Computed values

r2SCAN+rVV10 gives the reaction Si-C + H2 → Si-H + H-C of one molecule with one Si-C bond in a-SiCN:H with 39 at.% H (modeled as Si₃₆N₂₂C₂₈H₅₄) (at one 1.89 Å bond picked for a low product, with the attacked Si bonded to 1 H, 1 N and 2 C, and the leaving C to 1 H and 3 Si at angles of 90°, 110° and 146° to the bond, at the transition state) (remark: the glass is a bond-switching model) an atoms-in-molecules (AIM) charge on the Si undergoing attack of 2.80 e, an atoms-in-molecules (AIM) net charge of the leaving carbon of -1.80 e, a Bader charge of the molecule-derived attacking H of -0.57 e and a Bader charge on the transferred H atom of 0.18 e.
r2SCAN+rVV10 predicts that the reaction Si-CH3 + HF → Si-F + CH4 of one molecule with one Si-CH3 bond in methyl-terminated OSG (SiCOH) with Me/Si ≈ 0.67 (Si₂₇C₁₈O₄₅H₅₄ cell) (at one 1.84 Å bond picked as typical, with the attacked Si bonded to 3 O and 1 C, and the leaving C to 3 H and 1 Si at angles of 110°, 111° and 111° to the bond, with the molecule beside it, before it reacts) (remark: the glass is a bond-switching model) has an atoms-in-molecules (AIM) charge on the Si undergoing attack of 3.14 e, an atoms-in-molecules (AIM) net charge of the leaving carbon of -0.81 e, a Bader charge q of the F from the incoming molecule of -0.80 e and a Bader charge on the transferred H atom of 0.75 e.
r2SCAN+rVV10 gives the reaction Si-CH3 + H2O → Si-OH + CH4 of one molecule with one Si-CH3 bond in hydrogenated amorphous silicon carbide (SiC:H) with 42% H (modelled as Si40C44H60) (at one 1.88 Å bond picked as typical, with the attacked Si bonded to 4 C, and the leaving C to 3 H and 1 Si at angles of 106°, 108° and 120° to the bond, in the product) (remark: the glass is a bond-switching model) an atoms-in-molecules (AIM) charge on the Si undergoing attack of 2.92 e and a Bader charge q of the O from the incoming molecule of -1.45 e.
r2SCAN+rVV10 predicts that the reaction Si-O + H2O → Si-OH + H-O of one molecule with one Si-O bond in regular-density glassy SiO₂ (structure created by bond switching) (at one 1.64 Å bond picked for a low product, with the attacked Si bonded to 4 O, and the leaving O to 2 Si at an angle of 143° to the bond, at the transition state) (remark: the glass is a bond-switching model) has an atoms-in-molecules (AIM) charge on the Si undergoing attack of 3.23 e, an atoms-in-molecules (AIM) net charge of the leaving oxygen of -1.54 e, a Bader charge q of the O from the incoming molecule of -1.38 e and a Bader charge on the transferred H atom of 0.65 e.